Computed values

formula & space group & method & wavelength of the reflectance dip [nm] & reflectance at the dip minimum [%] \\
\hline
Mg$_3$Ir$_4$Si & #139 & r²SCAN & 680 & 42 \\
SrCuAs2 & I4/mmm & r²SCAN & 490 & 30 \\
LaCoB & #129 & r2SCAN+rVV10 & 420 & 37 \\
La$_3$SeS$_2$ & #164 & r2SCAN+rVV10 & 520 & 17 \\
LaRh & #194 & r²SCAN & 610 & 44 \\
CaRu$_2$GeN & #63 & r²SCAN & 470 & 50 \\
Ba$_2$Au$_4$Zn$_3$Bi & #115 & r²SCAN & 500 & 61 \\
Pt2SnGe2 & C2/m & r²SCAN & 440 & 50 \\
YPd6O8 & Fm-3m & r²SCAN & 500 & 27 \\
Ca2Ag3InAl4 & P-4m2 & r²SCAN & 450 & 48 \\
Tl$_2$GaF$_8$ & #12 & r²SCAN & 560 & 2 \\
Ti$_2$Ir & #63 & r²SCAN & 420 & 50 \\
La2NiRh2 & Cmce & r²SCAN & 400 & 51 \\
Hf2FeRh & Fm-3m & r²SCAN & 410 & 40 \\
Ca$_3$PdIn$_3$Sn$_2$ & #189 & r²SCAN & 430 & 48 \\
Hf2BSe & R-3m & r²SCAN & 480 & 34 \\